With r²SCAN, we obtain for a Cr atom occupying a Nb lattice site in L12 NbRu3 (1 of 8 replaced) a density of states within about 0.4 eV of the Fermi energy of 1.020 states/eV per atom.
Calculations on a neutral In vacancy defect in NbMn4In (space group F-43m, cubic) (pure-element reservoirs, 24-atom supercell) with HSE06 (remark: doubtful: it includes the strain energy of another functional's geometry) yield a formation energy E_f of 3.63 eV.